Computed values

r2SCAN+D3(BJ)-ATM gives the (010) surface plane of AgH3NBr in #11 (8.9 Å film) a γ_surf of 0.2 J m⁻². HSE06 gives the (11-20) surface plane of TiZrAs2 in #186 (3.7 Å film) (remark: doubtful: it includes the strain energy of another functional's geometry) a γ_surf of 1.0 J m⁻². SevenNet-0 (machine-learned potential) gives the (11-20) surface plane of KPtF6 (potassium hexafluoroplatinate(V)) in #148 (7.4 Å film) a γ_surf of 0.1 J m⁻². r2SCAN+D3(BJ) predicts that the (010) surface of InGaAlP3 in Cc (5.9 Å film) has a γ_surf of 1.1 J m⁻². r2SCAN+SOC gives the (11-20) surface plane of ZnAg2La in #166 (11.4 Å film) (remark: doubtful: it includes the strain energy of another functional's geometry) a γ_surf of 1.0 J m⁻². HSE06 predicts that the (010) surface plane of AuPd5 in #12 (8.3 Å film) (remark: doubtful: it includes the strain energy of another functional's geometry) has a γ_surf of 1.5 J m⁻². r2SCAN predicts that the (001) surface plane of Y2MgS3 in #139 (8.2 Å film) has a γ_surf of 1.0 J m⁻². HSE06 gives the (110) surface plane of Zn2IrTi in #216 (10.8 Å film) (remark: doubtful: it includes the strain energy of another functional's geometry) a γ_surf of 1.7 J m⁻².